{"formula": "Zr5RuSb2(100) slab", "sg": "Pbcn, no. 60", "xc": "PBEsol", "WF [eV]": 3.94}